Computed values

Calculations on the reaction 21/5 Ti5Si3(s) + SiH3CH3(g) → 17/5 Ti5Si4(s) + 3 TiH2(s) + TiC(s) with rev-vdW-DF2 (remark: not checked against measurements) yield an electronic reaction energy of -4.46 eV, a reaction free energy with each gas at 1 bar (200 °C) of -3.33 eV, a reaction free energy with each gas at 1 bar (300 °C) of -3.07 eV and a reaction free energy with each gas at 1 bar (400 °C) of -2.80 eV.
Calculations on a chromium atom occupying an aluminum lattice site in wurtzite AlN in P63mc (charge -2, spin 5/2, about C3v symmetry, nucleus: Cr with 4 N at 2.13 to 2.15 Å, part of the defect and with the most spin) with DD-PBE0 on HSE06 geometries (remark: transition-metal guests' couplings missed their lab check; the orbital term is left out, and may be large) yield an isotropic ⁵³Cr hyperfine coupling a of 19.8 MHz and an axial ⁵³Cr hyperfine coupling b (A∥ = a + 2b) of -0.13 MHz.
Calculations on the reaction Al-O + CH3OH → Al-OCH3 + H-O of one molecule with one Al-O bond in a-LaAlO3 (one reaction site chosen for a low transition state: 1.72 Å bond, attacked Al 4-fold coordinated by O, leaving O linked to 1 Al and 2 La, making angles of 103° and 143° with the bond) with PBE0-D3(BJ) on r²SCAN+rVV10 geometries (remark: a learned potential made the glass; the attacked bond doesn't fully break) yield a computed gap of the cell at Γ (in the product) of 6.03 eV.
Calculations on the transition state of the gas-phase reaction MoCp2 + B(OH)(OSiH3)2 → MoH(OB(OSiH3)2)Cp2 (triplet path; second reactant: a molecular model of boron's hydroxyl; surface modeled: silica) with ωB97X-D3(BJ) yield a H-O distance (breaking bond) of 1.62 Å, a H-O Mayer bond order (breaking bond) of 0.11, a Mo-H distance (forming bond) of 1.69 Å, a Mo-H Mayer bond order (forming bond) of 0.68, a Mo-O distance (forming bond) of 2.78 Å and a Mo-O Mayer bond order (forming bond) of 0.14.
With DFT (r2SCAN), we obtain for an In atom (bonded to 6 O; 2.81 Å from the defect) at an O vacancy holding two H (charge +2; as one H on metal and a hydroxyl; the missing O was bonded to 4 In; nearest metals In at 2.0 Å, In at 2.3 Å, In at 2.4 Å, In at 2.9 Å and In at 4.0 Å) in amorphous In2O3 (remark: such values missed their lab check, which had only other elements; a learned potential made the glass) a quadrupole coupling C_Q of ¹¹⁵In of -114 MHz and a field-gradient asymmetry η of 0.56.
With hybrid DFT (HSE06), we obtain for the complex formed by a boron atom occupying a carbon lattice site and the hydrogen interstitial in 3C-SiC in F-43m (3C polytype, charge +1, spin 1/2, about C2v symmetry, nucleus: Si with 4 C at 1.88 to 1.90 Å, 4.78 Å from the atom with the most spin, mean of 2 alike) (remark: probably depends on the cell's size) a net spin on the atom (in its Voronoi cell) of 0.009 electrons, a net p spin on the atom (in its PAW sphere) of 0.005 electrons and a net d spin on the atom (in its PAW sphere) of 0.004 electrons.
Calculations on the etch step (*N)2(*NH)SiCl + H2O(g) → (*N)(*NH)SiCl(OH) + *NH (H2O breaking the Si-N back bond (to *N)) on (0001) face of beta-Si3N4 bearing 6.0 chlorine atoms and 6.0 NH groups per square nanometer (1.50 nm² slab model) with RPBE//r²SCAN+rVV10 (remark: r2SCAN+rVV10 missed its lab check on barriers) yield an activation barrier (from the adsorbed state) of 2.80 eV, a transition-state energy (relative to the separated reactants) of 2.83 eV and a reverse barrier of 1.94 eV.
With hybrid DFT (HSE06), we obtain for a Ga atom (bonded to 3 N at 1.97 to 2.10 Å and 1 Ga at 2.67 Å; 1.8 Å from the defect's centre; 6.4 Å into the GaN from the interface at the Ga face (0001) of GaN) at an N vacancy (charge -1; 6.2 Å into the GaN from the interface at the N face (000-1) of GaN) in a stack of pseudomorphic Al0.25Ga0.75N on GaN(0001) (remark: one small model of the interface; the alloy is an ordered stand-in) an intrinsic-atomic-orbital (IAO) charge of Ga (ground state) of 0.55 e.
With PBEsol on HSE06 geometries, we obtain for the complex formed by a titanium atom occupying a hafnium lattice site and an oxygen monovacancy in HfO2 in Pca21 (charge -2, spin 1, on the O site with 4 Hf at a mean 2.18 Å, about C1 symmetry, nucleus: Hf with 6 O at 2.06 to 2.32 Å, 3.32 Å from the atom with the most spin) (remark: the electron may be partly the host's own) a net spin on the atom (in its Voronoi cell) of 0.058 electrons.
Calculations on an O atom (of a hydroxyl; neighbours In at 2.20 Å (which has 4 O), Zn at 2.30 Å (5 O), In at 2.37 Å (6 O); H at 0.976 Å; 0.98 Å from the defect) at interstitial H (charge -1; as a hydroxyl; nearest metals Ga at 2.7 Å, Zn at 2.7 Å, In at 2.8 Å, In at 3.0 Å and In at 3.2 Å) in In-Ga-Zn oxide (amorphous, 10:1:1 metal atomic ratio) with r²SCAN ΔSCF (remark: a learned potential made the glass; it may ionize in a larger cell; metals trap two of the electrons, and in HSE06 such forms are almost never as stable as charge +1; includes a lasting rearrangement of the glass; without the cell's charged background, about 0.2 eV higher per unit of positive charge) yield a core-level O 1s binding-energy shift (relative to its element's mean in the defect-free film) of 0.92 eV.
Calculations on a (0001) slab in vacuum with 7 cation layers cleaved from bulk wurtzite ZnO (space group P6_3mc) (2×2 cell, with 2 × (OH⁻ added on the positive face and H⁺ added on the negative face), doped with 1 Ga for Zn and 1 N for O per 36 Å² cell, dopants in the outermost cation layer at the polarization's positive face) with r²SCAN on r²SCAN+rVV10 geometries (remark: not checked against measurements) yield a solution energy (taking up β-Ga2O3 and NH3 and giving off wurtzite ZnO and H2O) of 1.134 eV per Ga.
With HISS, we obtain for P on Ge's site with added H near the interface of pseudomorphic Si0.5Ge0.5 on Si(001) (distance from interface 1 into the Si0.5Ge0.5: 3.5 Å) (remark: one site in one model; a metastable level in HSE06; the passivant doesn't stay bonded at the defect; the same calculation in HSE06 missed its lab check) a transition level above valence band of Si0.5Ge0.5 (+2/+1) of 0.09 eV.
Calculations on ZnSe (F-43m) with I on 6.25% of the Se sites (1.4×10²¹ cm⁻³) (periodic array of neutral dopants, at the undoped r2SCAN lattice, no spin-orbit coupling) with HSE06 on r²SCAN geometries (remark: this method missed its lab check) yield a rise of the absorption edge (undoped host with as many electrons in rigid bands) of 1.554 eV, an optical effective mass (undoped host with as many electrons in rigid bands) of 0.396 m_e and a unscreened plasma energy (undoped host with as many electrons in rigid bands) of 2.19 eV.
With harmonic transition-state theory on rev-vdW-DF2, we obtain for (CH3)3CNH2* → CH3C(CH2)(CH3)NH2* + H* on Mo(110) precovered with 8.0 Cl/nm² (lateral cell area: 1.12 nm²) (remark: this method missed its lab check on clean surfaces' barriers; the barrier may be too high, as the path starts above the reactants' lowest state; may be too fast, as any rise to the separated fragments isn't counted) a log10 of the reaction probability per collision from the gas (300 °C, if the layer doesn't block it) of -14.0.
Calculations on inward diffusion of P at the Si/Ti-terminated TiSi(210) surface (axes b < c < a, 1.0 P atoms/nm², from its most stable site on the surface to that up to 2.15 Å deep) with RPBE + harmonic transition-state theory on rescaled rev-vdW-DF2 geometries and vibrations (remark: not checked against measurements; a lower route may have been missed; the saddle leads to a state with a displaced host atom) yield a log10 of the rate constant in s⁻¹ (200 °C) of -18.5, a log10 of the rate constant in s⁻¹ (300 °C) of -13.1 and a log10 of the rate constant in s⁻¹ (400 °C) of -9.3.
Calculations on [Au(C2H7NO)2(H2O)]³⁺ dissolved in water (square planar, singlet, ligand bound by 1 alcohol OH and 2 amine N, protonated at alcohol O and coordinated alcohol O; ligand, in any protonation state: ethanolamine) with B3LYP-D4/C-PCM with no outer waters yield a highest harmonic wavenumber of 3745 cm-1.